DFT results

* NbCoSi in F4̄3m: DFT-LDA lowest optical phonon at the zone centre (negative if imaginary) 296.9 cm⁻¹
* CaPtFeSi2 in I-4m2: GGA-PBEsol lowest optical phonon at the zone centre (negative if imaginary) 165.5 cm⁻¹
* CaCd₂Al₂Se₆ in P1: PET-OMAD-S (machine-learned potential) lowest optical phonon at the zone centre (negative if imaginary) 40.26 cm⁻¹
* Lu₃CuO₆ in P1̄, uniaxial ε_[100] = +3%, ε⊥ = 0: HSE lowest optical phonon at the zone centre (negative if imaginary) 82.39 cm⁻¹
* CaGeO in P4/nmm: GGA-PBEsol lowest optical phonon at the zone centre (negative if imaginary) -101.5 cm⁻¹
* Sc2Ni2Ge in Immm, +3% biaxial strain in the (010) plane, other dimensions held: r²SCAN lowest optical phonon at the zone centre (negative if imaginary) 114.0 cm⁻¹
* InB₃As₂Sb₂ in P4̄m2: GGA-PBEsol lowest optical phonon at the zone centre (negative if imaginary) 49.88 cm⁻¹
* beta-PbO₂ in P4₂/mnm, (100) in-plane biaxial strain of -1.2%: DFT-LDA lowest optical phonon at the zone centre (negative if imaginary) 76.69 cm⁻¹
* Ba₂ZrTiN₄ in P4mm, (001) in-plane biaxial strain of +1.2%: MACE-MPA-0 (machine-learned potential) lowest optical phonon at the zone centre (negative if imaginary) 73.05 cm⁻¹
* Mg₂La₂Pd in I4/mmm, +3% equibiaxial strain in (001), other strain components zero: HSEsol lowest optical phonon at the zone centre (negative if imaginary) 45.68 cm⁻¹
* La₂Rh₂Ag in P2/m, (001) in-plane biaxial strain of -1.2%: PET-MAD-S 1.6 (machine-learned potential) lowest optical phonon at the zone centre (negative if imaginary) 55.19 cm⁻¹
* Ge₂NiF₆ in P3̄: r²SCAN+rVV10 (remark: doubtful) lowest optical phonon at the zone centre (negative if imaginary) 56.27 cm⁻¹
* Hg₃SSe₂ in P3m1, [112̄0] axis strained uniaxially by -2.4%: Stillinger-Weber (force field) lowest optical phonon at the zone centre (negative if imaginary) 22.67 cm⁻¹
* TiTaW₂ in Pmmm: GGA-PBEsol lowest optical phonon at the zone centre (negative if imaginary) 127.6 cm⁻¹, electron-phonon coupling constant λ 0.746, electrons' mean free path at 300 K 4.166 nm
* BaHfF₆ in R3̄m: r²SCAN (remark: doubtful: two programs disagree under PBEsol) lowest optical phonon at the zone centre (negative if imaginary) -58.33 cm⁻¹
* BGa₃P₃Sb in P3m1: PET-MAD-S 1.6 (machine-learned potential) lowest optical phonon at the zone centre (negative if imaginary) 47.95 cm⁻¹
* Cd₄Hg₂Se₂TeS₃ in C2: PET-MAD-S 1.6 (machine-learned potential) lowest optical phonon at the zone centre (negative if imaginary) 14.75 cm⁻¹
* Ge2O3 in R-3: DFT-LDA lowest optical phonon at the zone centre (negative if imaginary) 146.1 cm⁻¹
* Ag₂CaPbCl₆ in R3: GGA-PBEsol lowest optical phonon at the zone centre (negative if imaginary) 40.73 cm⁻¹, mean electronic relative permittivity 4.046, long-wavelength refractive index (mean over directions) 2.011, birefringence (extraordinary less ordinary index) -0.019
* Ru₂Cu in P6̄m2, at the lattice parameters of Ru₂Rh: PET-OMat-S (machine-learned potential) lowest optical phonon at the zone centre (negative if imaginary) 54.23 cm⁻¹
* Cs2CoS2F in P-3m1: HSE lowest optical phonon at the zone centre (negative if imaginary) 48.07 cm⁻¹
* MgCdS₂ in P4/mmm: HSE lowest optical phonon at the zone centre (negative if imaginary) 82.74 cm⁻¹
* PSF₃ in Pmn2₁, at 1.5 GPa: rVV10 lowest optical phonon at the zone centre (negative if imaginary) 51.86 cm⁻¹
* Li3YSc2S3Te3 in P31m, -1.6% biaxial strain in the (10-10) plane: PET-OMAD-S (machine-learned potential) lowest optical phonon at the zone centre (negative if imaginary) 57.94 cm⁻¹
* Sc₂Te in I4/mmm: r²SCAN lowest optical phonon at the zone centre (negative if imaginary) 88.85 cm⁻¹
* Zr₂C in P3̄1m: PET-OMat-S (machine-learned potential) lowest optical phonon at the zone centre (negative if imaginary) 128.6 cm⁻¹
* HfZr₃O in Pm3̄m: MACE-MPA-0 (machine-learned potential) lowest optical phonon at the zone centre (negative if imaginary) 71.25 cm⁻¹
* Mn₃FeAl₄ in P4/mmm, +3% equibiaxial strain in (110), other strain components zero: GGA-PBEsol lowest optical phonon at the zone centre (negative if imaginary) 110.8 cm⁻¹
* cubic CaSiO₃ perovskite, [001] axis strained uniaxially by -1%: GGA-PBEsol lowest optical phonon at the zone centre (negative if imaginary) 220.4 cm⁻¹, mean electronic relative permittivity 3.826, long-wavelength refractive index (mean over directions) 1.956, birefringence (extraordinary less ordinary index) -0.005 [lab value: unstrained CaSiO3 (wollastonite, P-1): refractive index 1.61 (at 589 nm, anisotropic crystal); unstrained CaSiO3 (wollastonite, triclinic, P-1): size of the birefringence 0.014 (at 589 nm, natural mineral)]
* MgAl₂GeN₄ in I4̄: GGA-PBEsol lowest optical phonon at the zone centre (negative if imaginary) 268.8 cm⁻¹, mean electronic relative permittivity 4.913, long-wavelength refractive index (mean over directions) 2.217, birefringence (extraordinary less ordinary index) -0.014
* HgO₂ in Pa3̄, at 15 GPa: DFT-LDA lowest optical phonon at the zone centre (negative if imaginary) -39.90 cm⁻¹
* Sn₂SiC in P3m1, uniaxial ε_[0001] = +2%, ε⊥ = 0: GGA-PBEsol lowest optical phonon at the zone centre (negative if imaginary) 57.15 cm⁻¹